First-principles data

1. hydrolysis of the Al–N bond in the AlN cluster model AlF2(H2O)-NHAl(OH)2(H2O) by H2O in aqueous solution, hydrolysis in pure water, 3 additional explicit water molecules: ωB97M-V/SMD//B3LYP-D4 (remark: this method missed its lab check; includes the metal's uptake of water; the metal may hold too few waters; forms with a further bridge, which can be much lower, were left out) electronic energy of the pre-reaction complex with respect to the separated reactants -93.4 kJ mol⁻¹, ΔE_elec(TS, Al–N cleavage) vs. separated reactants -17.4 kJ mol⁻¹, electronic energy of the exit-channel complex relative to the separated-reactant asymptote -131.0 kJ mol⁻¹
2. amorphous ZrB2 with one added Pt atom, largest-void insertion with ionic relaxation, mean of the per-site values: RPBE on r2SCAN geometries (remark: not checked against measurements; a learned potential made the glass) heat of solution relative to bulk Pt -0.78 eV
3. gaseous GeMe2F, name: fluorodimethylgermanium: binary-encounter-Bethe (BEB) theory on G0W0 levels//ωB97X-D3(BJ) (remark: this method missed its lab check) maximum of the total ionization cross section σ_ion(E) for electron collisions 10.8 Å²
4. amorphous indium lanthanum oxide with In:La = 5:1: HSE06 (remark: a learned potential made the glass; not checked against measurements) mean m*_e (electron effective mass) 0.272 m0
5. ZrSiO4 (space group I41/amd), N on O's site next to N on O's site, charge -1, spin 1/2, about C1 symmetry, nucleus: Zr with 7 O at 2.12 to 2.35 Å and 1 N at 2.19 Å, 4.77 Å from the atom with the most spin: PBEsol on HSE06 geometries (remark: this charge is never the stable one; the isotropic part lacks core polarization) axial hyperfine parameter b of ⁹¹Zr (defined by A∥ = a + 2b) -2.97 MHz
6. BAs:Si (F-43m, [Si] = 2.3×10²¹ cm⁻³, 6.25% of the B sublattice), periodic neutral impurities, r2SCAN lattice of the undoped host, spin-orbit coupling neglected: r2SCAN (remark: the same calculation in HSE06 missed its lab check) calculated doping-induced change in the separation of the host-like conduction and valence band edges -0.113 eV
7. bare α-quartz SiO2(0001) surface, its dangling bonds closed by Si–O–Si bridges, with HCl added (3.5 per nm²), recoil ejection of OH from the surface, single 6.983 eV recoil event, entire OH fragment knocked perpendicularly away from the surface, initially held by 1 O–Si bond with its O atom 0.72 Å lower than the highest atom, lateral cell area 1.44 nm², 0 K: r2SCAN molecular dynamics F_restoring on OH at t = 6.38 fs 4.95 eV/Å, F_restoring on OH at t = 14.39 fs 3.89 eV/Å, F_restoring on OH at t = 24.89 fs 1.98 eV/Å, F_restoring on OH at t = 41.39 fs 0.74 eV/Å, F_restoring on OH at t = 62.39 fs 0.34 eV/Å
8. short-circuited Mo(110)/wurtzite Al0.67Sc0.33N(0001)/Mo(110) capacitor, 8 cation planes thick, ordered alloy with zigzag chains of the rarer cation, bcc Mo strained to fit the film, single domain, with 1/3 O added for each outermost cation at its top interface, polarized away from the top interface: r2SCAN+rVV10 (remark: not checked against measurements; an interface reacted) n-type Schottky barrier shift at the top interface with respect to the stoichiometric case 0.35 eV